Computed values

crystal, symmetry, case, functional, average DOS within approximately ±0.4 eV of the Fermi level [states/eV per atom]
arsenic dioxide, Pmna, external pressure of 6 GPa, r2SCAN-L, 0.018
CdSnAs2, Amm2, -, PBEsol, 0.206